DFT results

At the r2SCAN+SOC level, Zr substituting for La in MgLaPd2Ga (space group I-4m2) (1 in 5) (remark: doubtful: it includes the strain energy of another functional's geometry) shows a substitution energy of 1.32 eV.

According to hybrid DFT (HSE06), a niobium-for-scandium substitution (Nb_Sc) (next to 8 Sc and 4 Zr) in tetragonal MgSc4Zr (space group #123) (1 of 16 replaced) has a substitution energy of 0.20 eV.

At the DFT (PBEsol) level, Ga substituting for Zn in Cu2ZnSiSe4 (space group Pmn21) (1 in 4) shows a substitution energy of 1.09 eV.

At the PET-MAD-S 1.6 (machine-learned potential) level, an antimony-for-tellurium substitution (Sb_Te) (next to 3 Ta) in trigonal TaW3Se6Te2 (space group #156) (1 of 6 replaced) (remark: doubtful: it includes the strain energy of another functional's geometry) shows a substitution energy of 0.84 eV.

At the DFT (r2SCAN) level, a zinc-for-gallium substitution (Zn_Ga) in tetragonal ZrNbGa (space group #139) (1 of 10 replaced) shows a substitution energy of 1.16 eV.

At the r2SCAN+rVV10 level, a ruthenium-for-molybdenum substitution (Ru_Mo) (site 2 of 2) in beta′-MoO3 (1 of 8 replaced) (remark: doubtful: it includes the strain energy of another functional's geometry) shows a substitution energy of 5.65 eV.

According to DFT (PBEsol), Sr substituting for Mg in Mg3N2 (space group Ia-3) (1 in 24) has a substitution energy of 1.48 eV.

At the DFT (PBEsol) level, a zinc-for-nickel substitution (Zn_Ni) in 2H-BaNiO3 (1 of 6 replaced) shows a substitution energy of 1.64 eV.